Compound & Symmetry & Functional & Result \\
\hline
TlLi & No. 64 & r2SCAN & absorption of a small sphere in water (400 to 700 nm) 13 μm²/μm³; absorption of a small sphere in water (700 to 1350 nm) 3.2 μm²/μm³ \\
UTl$_{2}$RbI$_{6}$ & No. 146 & r2SCAN+U & energy of formation -1.16 eV/atom \\